First-principles data

Within HSE06, In₂Ir in Fm3̄m (remark: doubtful: it includes the strain energy of another functional's geometry) is found to have a ΔEf of -0.3 eV per atom.

HfZr4TiN6 in P4mm was studied in OFR2 (remark: doubtful: it includes the strain energy of another functional's geometry), where its ΔEf equals -2.0 eV per atom.

AlCaGaSe₄ in Cmcm was studied in PET-OMat-S (machine-learned potential), where its ΔEf equals -1.0 eV per atom.

Ge₂Se₃Sr in P3̄m1 was studied in LDA, where its ΔEf equals -0.8 eV per atom.

Within r2SCAN, LaYInCd in F-43m is found to have a ΔEf of -0.5 eV per atom.

Within r2SCAN, Ba2HfOS3 in Immm is found to have a ΔEf of -2.6 eV per atom.

Within r2SCAN, CrIn₂N₃Y₆ in C2/m is found to have a ΔEf of -1.0 eV per atom.

Within HSE06, Co₂Ta in Cmmm is found to have a ΔEf of 0.2 eV per atom.

Within AM05, Hf₂NSe in R3m (remark: doubtful: it includes the strain energy of another functional's geometry) is found to have a ΔEf of -1.5 eV per atom.

Bi₄SeTe₅ in C2/m was studied in SevenNet-0+D3(BJ) (machine-learned potential), where its ΔEf equals -0.3 eV per atom.

Within PBEsol+D3(BJ), Cd7S2Se2Te3 in R3m (remark: doubtful: it includes the strain energy of another functional's geometry) is found to have a ΔEf of -0.4 eV per atom.

Within PBEsol, CoNi₅PtRu in P4/mmm is found to have a ΔEf of 0.0 eV per atom.